Calculated properties

V_As defect in the vicinity of the interface between Al2O3 and the Ga-terminated (001) surface of GaAs, 1.7 Å into the GaAs from interface 1, the upper cation-terminated (001) face of GaAs against Al2O3, at a site bonded to 4 Ga by HSE06 hybrid DFT (remark: one site in one model; shallow levels aren't counted; the defect moves or rebonds away from this site; includes a wider rearrangement of the stack; a lower state of another sort isn't counted) => equilibrium trap charge state with the Fermi level at E_v of GaAs 1 e, stable charge state at the CBM of GaAs -3 e
an As vacancy near the interface of HfO2 on Ga-terminated GaAs(001), 1.8 Å into the GaAs from interface 1, the upper cation-terminated (001) face of GaAs against HfO2, at a site bonded to 4 Ga by HISS (remark: one site in one model; shallow levels aren't counted; the defect moves or rebonds away from this site) => equilibrium trap charge state with the Fermi level at E_v of GaAs 3 e, stable charge state at the CBM of GaAs -3 e